DFT results

optB88-vdW gives tetragonal Mo1 Pt1 Ti2 (space group P4/mmm, tetragonal) an electronic DOS in a window of about ±0.2 eV centered on the Fermi energy of 0.690 states/eV per atom, a polycrystalline shear modulus in the Voigt-Reuss-Hill approximation of 42.25 GPa, an aggregate Young's modulus Y (VRH) of 117.9 GPa, an elastic stiffness coefficient c13 of 127.1 GPa, an elastic stiffness coefficient c33 of 313.4 GPa and an elastic stiffness coefficient c44 of 24.68 GPa.
As measured, unstrained WB (B_g (MoB type), I41/amd) has a = 3.097, c = 16.957 Å. As measured, unstrained WB (I41/amd) has a density of 15.2 g/cm³ (298 K). DFT (r2SCAN) predicts that alpha-WB (-0.5% equibiaxial strain in (110)) has a lattice constant a of 3.129 Å, a cell length c of 16.82 Å, a D_calc of 15.70 g/cc, an average nearest-neighbor distance of 2.096 Å, a shortest B–X distance (X in the first shell) of 1.884 Å and a maximum first-shell bond length around boron of 1.884 Å.
hybrid DFT (HSE06) predicts that monoclinic Hg2 Mg1 Mn2 Te5 (space group Cm, monoclinic) (constrained to the MgCd2Hg2Te5 lattice) has a net magnetic moment μ of 1.0 μB/atom.
HISS gives tetragonal B2 Ce3 N3 Ni2 (space group I4/mmm, tetragonal) (+1% equibiaxial strain in (001)) a theoretical E_gap of 0.0 eV.
PET-OMat-S (machine-learned potential) predicts that tetragonal Ca1 Ga1 Pt2 Zn1 (space group P4/nmm, tetragonal) has a polycrystalline shear modulus in the Voigt-Reuss-Hill approximation of 28.87 GPa, an aggregate Young's modulus Y (VRH) of 79.07 GPa, an elastic stiffness coefficient c11 of 122.2 GPa, an elastic stiffness coefficient c12 of 78.68 GPa, an elastic stiffness coefficient c13 of 92.04 GPa and an elastic stiffness coefficient c33 of 152.5 GPa.
PET-OMat-S+D3(BJ) (machine-learned potential) gives trigonal ordered In0.125Ga0.875Te0.375Se0.625 (space group P3m1, trigonal) a volume per atom of 27 Å^3/atom.
Experiment gives unstrained Cu1 Pt7 (kitagohaite, Ca7Ge type, Fm-3m) a density of 19.958 g/cm³ (calculated from X-ray cell). DFT (r2SCAN) predicts that cubic Cu1 Pt7 (space group Fm-3m, cubic) (+3% equibiaxial strain in (001)) has a D_calc of 19.52 g/cc, an average nearest-neighbor distance of 2.752 Å, a shortest Cu–X distance (X in the first shell) of 2.752 Å, a maximum first-shell bond length around copper of 2.845 Å and a (001) out-of-plane strain of -3.871 %.
DFT-PBEsol gives HgBe2Te3 (space group Imm2) a bulk modulus of 53 GPa.
evGW0@r2SCAN predicts that monoclinic Bi2 O7 Sr2 (space group C2/m, monoclinic) has a theoretical E_gap of 3.2 eV.
HSE06+D3 predicts that monoclinic C4H4Cl2HgN2O (space group P21/c, monoclinic) (at a pressure of 6 GPa) has a theoretical E_gap of 3.6 eV.
MACE-MPA-0 (machine-learned potential) predicts that Cs2MgSi (space group Cmcm) has a bulk modulus of 14 GPa.
hybrid DFT (HSE06) gives tetragonal Be1 Hg2 Te4 Zn1 (space group P-4m2, tetragonal) a volume per atom of 30 Å^3/atom.
rev-vdW-DF2 gives CSe2 (space group Cmce) a theoretical min. direct gap of 1.884 eV.
PBEsol+SOC predicts that cubic Fe1 Mg1 Mn1 V1 (space group F-43m, cubic) (remark: doubtful) has an electronic DOS in a window of about ±0.4 eV centered on the Fermi energy of 1.026 states/eV per atom, a max. atomic spin moment m_s of 3.002 μB and a highest atom-resolved orbital moment m_L in absolute value of 0.082 μB.
optPBE-vdW gives monoclinic Hf1 Se6 Sn2 (space group C2/m, monoclinic) a theoretical E_gap of 0.2 eV.
SCAN gives tetragonal Au1 Cr1 Zr2 (space group P4/mmm, tetragonal) an electronic DOS in a window of about ±0.2 eV centered on the Fermi energy of 0.795 states/eV per atom and a Fermi-surface average of v_F of 3.628 10⁵ m/s.
DFT (r2SCAN) predicts that hexagonal Fe6 Ge4 Si2 Ti1 (space group P6/mmm, hexagonal) (uniaxially strained by -1.5% along [1-100]) (remark: doubtful: the run may have ended in a false, metastable or unconverged electronic or spin state) has an electronic DOS in a window of about ±0.4 eV centered on the Fermi energy of 0.550 states/eV per atom and a max. atomic spin moment m_s of 2.350 μB.
DFT (LDA) predicts that C20H16Cl4Cu4As4 (space group P-1) (remark: doubtful) has a CBM effective mass of 4.83 m₀.
DFT-PBEsol predicts that orthorhombic Al3 Ti2 W1 (space group Amm2, orthorhombic) (uniaxially strained by -1.2% along [001]) has a volume per atom of 15 Å^3/atom.
MACE-MPA-0 (machine-learned potential) gives CsRb3Gd4Te8 (space group R-3m) a volume per atom of 40 Å^3/atom.
HSE06+BSE predicts that triclinic C8H14O4 (space group P1, triclinic) has a binding energy of the lowest zero-momentum exciton of 4.088 eV, an E_X (lowest bright state) of 5.891 eV and a refractive index at 589 nm including excitonic effects of 1.648.
DFT (r2SCAN) predicts that orthorhombic Co1 Li4 N2 (space group Immm, orthorhombic) has a ΔE_f of -0.4 eV atom⁻¹.
DFT (r2SCAN) gives tetragonal Pb1 Ta2 (space group I4/mmm, tetragonal) a θ_D^el of 274.7 K.
DFT-PBEsol gives KRuBi2O6 (space group R3) a D_calc of 7.234 g/cc, an average nearest-neighbor distance of 2.083 Å, a lattice constant a of 5.766 Å, a cell length c of 15.64 Å and an average distance from the K site to its 6 nearest neighbors of 2.713 Å.
rev-vdW-DF2 gives trigonal S3 Si2 (space group P-31m, trigonal) a ΔE_f of -0.4 eV atom⁻¹.
MACE-MPA-0 (machine-learned potential) predicts that rhombohedral Al4 Hg1 P4 Te1 (space group R3m, rhombohedral) has a frequency of the lowest Γ-point optical mode (negative values denote imaginary frequencies) of 24.30 1/cm.
DFT (r2SCAN) predicts that tetragonal Au3 Lu2 Y1 (space group P4/mmm, tetragonal) (constrained to the YSc2Au3 lattice) has an average nearest-neighbor distance of 2.973 Å and an average distance from the Lu site to its 14 nearest neighbors of 3.173 Å.
EAM (force field) gives CoAgCuAl (space group Pmmm) (remark: doubtful: it relaxed to a cell whose proportions differ from the given one's by over 8%) a volume per atom of 14 Å^3/atom.
DFT (LDA) predicts that Cd3Be2STe4 (space group Cm) has a CBM effective mass of 0.13 m₀.
DFT-PBEsol gives AuGaTe2 (space group I-42d) a polycrystalline shear modulus in the Voigt-Reuss-Hill approximation of 20.57 GPa, an aggregate Young's modulus Y (VRH) of 54.96 GPa, an elastic stiffness coefficient c11 of 73.98 GPa, an elastic stiffness coefficient c12 of 47.91 GPa, an elastic stiffness coefficient c13 of 47.18 GPa and an elastic stiffness coefficient c33 of 70.96 GPa.
hybrid DFT (HSE06) predicts that trigonal ordered BaAl1.5In0.5O4 (space group P3, trigonal) has a volume per atom of 16 Å^3/atom.
hybrid DFT (HSE06) predicts that tetragonal B1 Mg3 N3 (space group P4/mmm, tetragonal) (+2% equibiaxial strain in (001), other strain components zero) has a theoretical E_gap of 1.2 eV.